Simulation summary

| Compound | Symmetry | Case | measured | Functional | Remark | Result |
|---|---|---|---|---|---|---|
| Zr2Co3Ga | P63/mmc | - | - | r2SCAN | - | formation energy from the elements -0.35 eV/atom |
| CaGaGeH | P3m1 | - | - | RPA on RPBE's orbitals, for r2SCAN's lowest face | - | surface energy γ (RPA) 0.72 J m⁻² |
| Ti2Cr3Si | P63/mmc | - | - | r2SCAN | - | magnetization M 0.00 μ_B/atom |
| Hf4C3 (0001) | R-3m | - | - | PBEsol | - | surface energy 1.87 J m⁻² |
| spinel ZnGa2O4 | Fd-3m | neutral O vacancy, O-rich | - | HSE06 | - | formation enthalpy 5.17 eV |
| BGGS | P1 | - | BaGa2GeS6 (trigonal, R3): density = 3.902 g/cm³ (calculated from lattice parameters, X-ray) | r2SCAN | - | ρ_calc 3.80 g cm⁻³; formation energy ΔEcp relative to the most competing phases -9 meV atom⁻¹; cohesive energy per atom 4.03 eV/atom |
| ZrRh3B (110) | Pm-3m | - | - | r2SCAN+rVV10 | - | electron work function 4.11 eV |
| YSc2Te | Cmcm | - | - | r2SCAN | - | incompressibility 66 GPa |
| La3Si6N11 (110) | P4bm | - | - | band alignment in G0W0 (on r2SCAN's bands) | a learned potential puts a cut that couldn't be used 0.34 J/m² lower | quasiparticle ionisation energy (IE) from G_0W_0 4.41 eV; EA (G0W0) -0.57 eV |
| YScO2(O2) | Cm | - | - | r2SCAN | - | ρ_calc 4.67 g cm⁻³; formation energy ΔEcp relative to the most competing phases 77 meV atom⁻¹; cohesive energy per atom 6.39 eV/atom |
| BiMgO3 (0001) | R3 | - | - | r2SCAN | - | surface energy 0.58 J m⁻² |
| sodium aluminum sulfate | C2/m | - | density = 2.85 g/cm³ (monoclinic) | r2SCAN | - | ρ_calc 2.90 g cm⁻³; formation energy ΔEcp relative to the most competing phases -5 meV atom⁻¹; cohesive energy per atom 4.76 eV/atom |
| Ti8CN3 | Cmmm | - | - | r2SCAN | - | calculated bandgap 0.00 eV |
| Zr3N2 (11-23) | R-3c | - | - | r2SCAN | - | electron work function 3.61 eV |
| Hf2MoC3 | P-3m1 | - | - | r2SCAN | - | calculated bandgap 0.00 eV |
| HfCoCu | Cmcm | - | - | r2SCAN | - | magnetization M 0.00 μ_B/atom |
| Cu2SiTe3 | Cc | - | - | r2SCAN | - | magnetization M 0.00 μ_B/atom |
| Cu2HgSnSe3S | Cm | - | - | r2SCAN | - | ρ_calc 6.24 g cm⁻³; formation energy ΔEcp relative to the most competing phases 11 meV atom⁻¹; cohesive energy per atom 3.10 eV/atom |
| Y2ReC2 | Pnma | - | - | r2SCAN+rVV10 | - | incompressibility 131 GPa |
| HoNiAl | P-62m | - | - | r2SCAN | - | shear modulus G 39 GPa; Young's modulus (Y) 103 GPa |
| cadmium hafnate | R-3 | - | - | HSE06 | - | calculated smallest direct band-gap energy Eg,dir 4.75 eV; calculated band gap with SOC 4.57 eV |
| Cu2ZnGeTe4 (121) | I-4 | - | - | r2SCAN+rVV10 | - | surface energy 0.56 J m⁻² |
| CdBe15Se8S8 | Fmm2 | - | - | r2SCANh | - | mean atomic volume 16.3 A^3/atom |
| TiMoTc | Cmcm | - | - | r2SCAN+rVV10 | - | magnetization M 0.00 μ_B/atom |
| Ag8H | Fm-3m | non-spin-polarized | - | r2SCAN | - | mean atomic volume 15.7 A^3/atom |
| Sc2Mn3Ir | C2/m | (201) surface | - | r2SCAN | - | surface energy 1.89 J m⁻² |
| CsAgSe4 | P212121 | - | - | r2SCAN+rVV10 | - | ρ_calc 5.14 g cm⁻³; formation energy ΔEcp relative to the most competing phases -5 meV atom⁻¹; cohesive energy per atom 2.94 eV/atom |
| ilmenite cadmium metastannate (0001) | - | - | - | r2SCAN | - | electron affinity χ from a semilocal functional 4.57 eV; ionisation energy I at the semilocal level 6.41 eV |
| LiV8O14 | Pm | - | - | r2SCAN | the magnetic order is undecided | magnetization M 0.09 μ_B/atom |
| Cd7ZnTe8 | F-43m | H_i | - | the study of a defect (r2SCAN+rVV10, against HSE06's band edges) | - | defect formation energy for a midgap Fermi level, minimized over the allowed atomic chemical potentials 1.86 eV |
| MgCd3Se4 | I-42m | - | - | r2SCAN+rVV10 | - | ρ_calc 5.06 g cm⁻³; formation energy ΔEcp relative to the most competing phases 7 meV atom⁻¹; cohesive energy per atom 2.98 eV/atom |
| MgNiSiO4 | Imma | - | - | r2SCAN+U | - | ρ_calc 4.45 g cm⁻³; formation energy ΔEcp relative to the most competing phases 30 meV atom⁻¹ |